First-principles data

At the r²SCAN level, an O atom (bonded to 1 In, 1 Ga and 1 Zn; to 1 In, 1 Ga and 2 Zn without the defect; 3.99 Å from the defect) at interstitial H (charge +1; as a hydroxyl; nearest metals In at 2.6 Å, Ga at 2.6 Å, In at 3.0 Å, Ga at 3.0 Å and Zn at 3.5 Å) in low-density amorphous structure of InGaZnO<sub>4</sub> at 5.53 grams per cubic centimetre (remark: not checked against measurements; a learned potential made the glass; includes a lasting rearrangement of the glass; without the cell's charged background, about 0.2 eV higher per unit of positive charge; with the core hole its sign may differ) shows an initial-state O 1s binding-energy shift (relative to its element's mean in the defect-free film) of -0.20 eV and an initial-state O 1s binding-energy shift (relative to the same atom without the defect) of 0.02 eV.

According to r²SCAN, an O atom (bonded to 3 Ga; 3.47 Å from the defect) at interstitial H (charge -1; as a hydroxyl; nearest metals Ga at 2.4 Å, Ga at 2.4 Å, Zn at 2.9 Å, Ga at 2.9 Å and Ga at 3.3 Å) in amorphous Ga-Zn oxide (Ga:Zn = 5:1) (remark: not checked against measurements; a learned potential made the glass; metals trap two of the electrons, and in HSE06 such forms are almost never as stable as charge +1; without the cell's charged background, about 0.2 eV higher per unit of positive charge; with the core hole its sign may differ) has an initial-state O 1s binding-energy shift (relative to its element's mean in the defect-free film) of -0.01 eV and an initial-state O 1s binding-energy shift (relative to the same atom without the defect) of -0.01 eV.

According to r²SCAN, an O atom (bonded to 2 In and 2 Zn; 2.86 Å from the defect) at an O vacancy (charge +2; the missing O was bonded to 4 In; nearest metals In at 1.7 Å, In at 2.1 Å, In at 2.3 Å, In at 2.5 Å and Zn at 3.2 Å) in a-InGaZnO (In:Ga:Zn = 5:1:6) (remark: not checked against measurements; a learned potential made the glass; includes a lasting rearrangement of the glass; without the cell's charged background, about 0.2 eV higher per unit of positive charge; with the core hole its sign may differ) has an initial-state O 1s binding-energy shift (relative to its element's mean in the defect-free film) of 0.14 eV and an initial-state O 1s binding-energy shift (relative to the same atom without the defect) of 0.00 eV.

At the r²SCAN level, an O atom (bonded to 2 In and 2 Zn; 3.92 Å from the defect) at interstitial H (charge +1; as a hydroxyl; nearest metals In at 2.5 Å, In at 2.6 Å, In at 2.9 Å, In at 3.2 Å and Zn at 3.2 Å) in indium zinc oxide (amorphous, 1 In per 1 Zn) (remark: not checked against measurements; a learned potential made the glass; includes a lasting rearrangement of the glass; without the cell's charged background, about 0.2 eV higher per unit of positive charge; with the core hole its sign may differ) shows an initial-state O 1s binding-energy shift (relative to its element's mean in the defect-free film) of -0.13 eV and an initial-state O 1s binding-energy shift (relative to the same atom without the defect) of -0.04 eV.

According to r²SCAN, an O atom (neighbours Ga at 1.81 Å (which has 4 O), In at 2.10 Å (5 O), In at 2.19 Å (6 O); 2.87 Å from the defect) at an O vacancy (charge +2; the missing O was bonded to 1 In, 1 Ga and 1 Zn; nearest metals Zn at 2.1 Å, Ga at 2.7 Å, In at 2.9 Å, Zn at 3.4 Å and Ga at 3.5 Å) in a-InGaZnO (In:Ga:Zn = 1:2:1) (remark: not checked against measurements; a learned potential made the glass; includes a lasting rearrangement of the glass; without the cell's charged background, about 0.2 eV higher per unit of positive charge; with the core hole its sign may differ) has an initial-state O 1s binding-energy shift (relative to its element's mean in the defect-free film) of 0.10 eV and an initial-state O 1s binding-energy shift (relative to the same atom without the defect) of 0.49 eV.

According to r²SCAN, an O atom (bonded to 2 In and 1 Ga; 3.64 Å from the defect) at an O vacancy (charge 0; the missing O was bonded to 1 In and 1 Ga; nearest metals Ga at 1.6 Å, In at 1.7 Å, Ga at 2.8 Å, Zn at 3.0 Å and Ga at 3.7 Å) in a-InGaZnO (In:Ga:Zn = 1:4:1) (remark: not checked against measurements; a learned potential made the glass; with the core hole its sign may differ) has an initial-state O 1s binding-energy shift (relative to its element's mean in the defect-free film) of -0.69 eV and an initial-state O 1s binding-energy shift (relative to the same atom without the defect) of -0.16 eV.

At the r²SCAN level, an O atom (bonded to 2 In and 2 Ga; to 1 In and 2 Ga without the defect; 2.84 Å from the defect) at an O vacancy (charge 0; the missing O was bonded to 3 In and 1 Ga; nearest metals Ga at 1.5 Å, In at 1.8 Å, In at 2.4 Å, In at 3.3 Å and Ga at 3.3 Å) in indium gallium oxide (amorphous, 3 In per 1 Ga) (remark: not checked against measurements; a learned potential made the glass; with the core hole its sign may differ) shows an initial-state O 1s binding-energy shift (relative to its element's mean in the defect-free film) of 0.45 eV and an initial-state O 1s binding-energy shift (relative to the same atom without the defect) of 0.12 eV.